Q: What does r²SCAN+rVV10 with HSE06 band edges give for the Sr_Ag defect in monoclinic ordered AgInSe0.5S1.5 (C2) (at the allowed chemical potentials that minimize its formation energy)?
A: The formation energy (charge +1, Fermi level at VBM) is 0.31 eV and the formation energy (charge 0, Fermi level at VBM) is 1.64 eV.

Q: What does r²SCAN with HSE06 band edges give for the Te_Sb defect in tetragonal LaZnSbO (P4/nmm) (at the allowed chemical potentials that minimize its formation energy)?
A: The formation energy (charge +1, Fermi level at VBM) is 0.39 eV and the formation energy (charge 0, Fermi level at VBM) is 0.96 eV.